Simulation summary

Formula, Space group, System, Method, Result, observed
4H-zinc selenide, -, -, HSE06@PBE, computed band gap E_g 2.42 eV, ZnSe (F-43m): band gap = 2.6 eV (300 K)
tantalum disulfide, -, ultrathin sheet, r2SCAN+D3(BJ), formation energy -1.15 eV atom⁻¹, -
MoSe2, -, sheet, PBE+SOC, EA 3.79 eV, -
rhombohedral Pt₃SnPbTeS, R3m, 1 + 1 superlattice, MACE-MPA-0 (machine-learned potential), C11 45.55 GPa; C12 51.41 GPa; C13 48.34 GPa; C33 103.3 GPa; C44 -5.27 GPa; Γ-point frequency of the computational cell's topmost phonon branch 348.8 cm⁻¹, -